Ag5Si2Te7 (Cc) by r2SCAN+rVV10 → mean Bader charge on silver atoms 0.14 e, mean Bader charge on silicon atoms 0.85 e, mean Bader charge on tellurium atoms -0.34 e
Zr-Cr-Mn compound Zr3Cr2Mn7 (R-3m) by r2SCAN → mean Bader charge on zirconium atoms 1.27 e, mean Bader charge on chromium atoms -0.17 e, mean Bader charge on manganese atoms -0.49 e